PBEsol run on V₂BiInO₈ [I4̄m2, no. 119] finished: orientationally averaged electronic relative permittivity ε_r,∞ = 5.593, orientationally averaged refractive index in the long-wavelength limit = 2.365, double refraction (n_e − n_o) = 0.244
PBEsol run on ordered Cd₀.₅Zn₀.₅S [P3m1, no. 156] (remark: doubtful) finished: orientationally averaged electronic relative permittivity ε_r,∞ = 6.223, orientationally averaged refractive index in the long-wavelength limit = 2.494
PBEsol run on PbSi₄C₅ [I4̄m2, no. 119] (remark: doubtful) finished: orientationally averaged electronic relative permittivity ε_r,∞ = 8.409, direction-averaged lattice contribution to the thermal conductivity at room temperature = 124.8 W/m·K, phonon thermal conductivity κ_ph in the plane normal to c at room temperature = 165.6 W/m·K, direction-averaged lattice contribution to the thermal conductivity at room temperature with every element isotopically pure = 135.0 W/m·K, orientationally averaged refractive index in the long-wavelength limit = 2.900
r²SCAN+D3(BJ)-ATM run on In4Al3P6As [Cm], on the lattice of In4Al3P6Sb finished: orientationally averaged electronic relative permittivity ε_r,∞ = 8.896, orientationally averaged refractive index in the long-wavelength limit = 2.983
LDA run on KAgF6 [R-3m], at 1.5 GPa finished: orientationally averaged electronic relative permittivity ε_r,∞ = 3.254, orientationally averaged refractive index in the long-wavelength limit = 1.804
LDA run on ZnBe₃Se₄ [P4̄3m, no. 215], P = 10 GPa finished: orientationally averaged electronic relative permittivity ε_r,∞ = 6.528, orientationally averaged refractive index in the long-wavelength limit = 2.555, double refraction (n_e − n_o) = 0.000
r²SCAN+D3(BJ) run on NbSc₂KO₆ [C2/m, no. 12], at the lattice parameters of KY₂NbO₆ finished: orientationally averaged electronic relative permittivity ε_r,∞ = 4.117, orientationally averaged refractive index in the long-wavelength limit = 2.029
PBEsol run on AuNaLi₂O [P4/mmm, no. 123] (remark: doubtful) finished: orientationally averaged electronic relative permittivity ε_r,∞ = 8.038, orientationally averaged refractive index in the long-wavelength limit = 2.835
PBEsol run on Ga₆InP₇ [Imm2, no. 44], +2.4% equibiaxial strain in (001), other strain components zero (remark: doubtful) finished: orientationally averaged electronic relative permittivity ε_r,∞ = 11.31, orientationally averaged refractive index in the long-wavelength limit = 3.363
r²SCAN+D3(BJ) run on Lu6WO12 [R-3] finished: orientationally averaged electronic relative permittivity ε_r,∞ = 4.401, orientationally averaged refractive index in the long-wavelength limit = 2.098, double refraction (n_e − n_o) = -0.046
EV93 run on Al₂GeSe [I4̄2d, no. 122], +3% equibiaxial strain in (001), other strain components zero finished: orientationally averaged electronic relative permittivity ε_r,∞ = 9.828, orientationally averaged refractive index in the long-wavelength limit = 3.135
r2SCAN run on Zn5S3Te2 [C2] finished: orientationally averaged electronic relative permittivity ε_r,∞ = 6.526, orientationally averaged refractive index in the long-wavelength limit = 2.555